We ran DFT (PBEsol) on tetragonal Zn2SSe in P-4m2, no. 115 and found that its theoretical largest energy gap near the Fermi level is 1.544 eV and its theoretical energy gap between occupied and unoccupied states is 1.544 eV.